First-principles data

compound, method, remark, "vacancy-mediated migration barrier of substitutional Mn on Cu sites along [310], as an Mn–vacancy pair [eV]"
Mn diffusion along the Σ5 (001) twist grain boundary in fcc Cu, DFT-PBEsol, the same calculation in r2SCAN missed its lab check, 0.36